{"compound": "alpha-Al₂O₃", "space_group": "R3̄c", "system": "point defect Alᵢ, overall spin moment 0 μB when the defect charge is +1, 1 μB when it is 0, metastable arrangement when it is +1", "method": "hybrid DFT (HSE06)", "remark": "a lower electronic state was found; such values missed their lab check", "E_rel (q = +1, from the q = 0 geometry) [eV]": 2.33, "Huang–Rhys factor on the q = +1 potential energy surface, starting from the q = 0 structure": 41, "effective mode energy in charge state +1, one-dimensional +1/0 configuration coordinate [meV]": 52, "effective mode energy in charge state 0, one-dimensional +1/0 configuration coordinate [meV]": 54, "emission FWHM at 0 K for hole capture in charge state 0 [eV]": 0.71}